Compound	Space group	Case	Method	Remark	Highest optical phonon frequency at Γ [cm-1]
Ba3MgO4 (barium magnesium oxide)	Pmmm, orthorhombic	-	MACE-MPA-0 (machine-learned potential)	without LO-TO splitting	436
Nb2NiSi2 (niobium nickel silicide)	Immm, orthorhombic	-	MACE-MPA-0 (machine-learned potential)	without LO-TO splitting	392
RbY2AgS4	P-6m2	-	PBEsol+SOC	without LO-TO splitting	314
antiperovskite Sr3PbO	Pm-3m, cubic	-	SevenNet-l3i5 (machine-learned potential)	without LO-TO splitting	222
WNi3In2	P4/mmm	on the lattice of WNi3Mg2	DFT (r2SCAN)	without LO-TO splitting	255
Pb2CdS3 (lead cadmium sulfide)	Immm, orthorhombic	+4.5% (001) biaxial strain	optB88-vdW	without LO-TO splitting	214
Cu2AlBS4	I-4, tetragonal	+0.8% (001) biaxial strain	HISS	without LO-TO splitting	662
Mg6Ga2N	Fm-3m	-	PET-OMAD-S (machine-learned potential)	without LO-TO splitting	485
Mo2CoP	Amm2	-	DFT-PBEsol	without LO-TO splitting	471
HfTi2SnC4	P3m1	-	PET-OMat-S (machine-learned potential)	without LO-TO splitting	673
MgCaTe2 (magnesium calcium telluride)	P4/mmm, tetragonal	-	vdW-DF3-opt1	without LO-TO splitting	203
intermetallic RuIr2Cu	P4/mmm, tetragonal	-	HSEsol	without LO-TO splitting	258